When trigonal Mg2CdZnO4 (P3m1) (P3m1 ordering, 10% unlike pairs) is calculated with HSE06 (remark: doubtful: it includes the strain energy of another functional's geometry), the relative energy taking the P3m1 atomic ordering with 20% unlike-species pairs as zero is 4.972 meV atom⁻¹.